DFT results

r2SCAN+rVV10 run on (011)-oriented orthorhombic BaAu2GeTe4 surface [I222], half a layer of Ba termination above Te finished: average surface energy = 0.43 J m-2, mean direction-averaged surface stress (tensile positive) = 0.1 N/m
r2SCAN+U run on (310)-oriented tetragonal GeVO4 surface [I41md], 2 O termination above 2 O, GeV and 2 O and, on the other side, 2 O termination above GeV finished: average surface energy = 1.07 J m-2, energy of occupied surface states above the valence band maximum = 1.01 eV, mean direction-averaged surface stress (tensile positive) = 1.9 N/m
r2SCAN run on (011)-oriented orthorhombic Ba2Pt2Ag surface [Immm], Ag termination above Pt and, on the other side, Pt termination above Ba finished: average surface energy = 0.61 J m-2, mean direction-averaged surface stress (tensile positive) = 0.7 N/m
r2SCAN run on La6SnBi [P4/mmm], (101) surface, ending in 2 La over LaSn and, on the other side, ending in LaBi over 2 La finished: average surface energy = 0.88 J m-2, mean direction-averaged surface stress (tensile positive) = 1.0 N/m
r2SCAN run on (10-10)-oriented trigonal Pt2ZnAl2 surface [P-3m1], Zn termination above PtAl and, on the other side, PtAl termination above PtAl finished: average surface energy = 1.43 J m-2, mean direction-averaged surface stress (tensile positive) = 0.9 N/m
r2SCAN run on (101)-oriented tetragonal TiRh4In3 surface [I4/mmm], half a layer of Rh termination above In and, on the other side, half a layer of Rh termination above In, Rh and Ti finished: average surface energy = 1.72 J m-2, mean direction-averaged surface stress (tensile positive) = 3.0 N/m
r2SCAN run on (100)-oriented cubic Ba2MgReO6 surface [Fm-3m], O termination above 2 Ba and, on the other side, MgReO4 termination above O finished: average surface energy = 1.23 J m-2, mean direction-averaged surface stress (tensile positive) = 1.7 N/m
r2SCAN run on (001)-oriented orthorhombic Fe7Co surface [Immm], FeCo termination above 2 Fe and, on the other side, 2 Fe termination above 2 Fe and 2 Fe finished: average surface energy = 2.62 J m-2, mean direction-averaged surface stress (tensile positive) = 2.0 N/m
r2SCAN run on Cu2InAlSeS3 [P1], (100) surface, ending in S over Al and, on the other side, ending in Cu over S finished: average surface energy = 0.54 J m-2, mean direction-averaged surface stress (tensile positive) = -0.1 N/m
r2SCAN run on SrSc3(BO3)4 [R32], (10-11) surface, ending in O over O and B and, on the other side, ending in O over O and Sc finished: average surface energy = 0.70 J m-2, mean direction-averaged surface stress (tensile positive) = 1.3 N/m
r2SCAN run on (110)-oriented tetragonal Ta2B surface [I4/mcm], Ta termination above 2 B and, on the other side, 2 Ta termination above Ta finished: average surface energy = 3.64 J m-2, mean direction-averaged surface stress (tensile positive) = 3.2 N/m
r2SCAN run on (0001)-oriented hexagonal Dy3CuGeS7 surface [P63], half a layer of S termination above S and, on the other side, half a layer of S termination above Cu finished: average surface energy = 0.83 J m-2, mean direction-averaged surface stress (tensile positive) = 0.4 N/m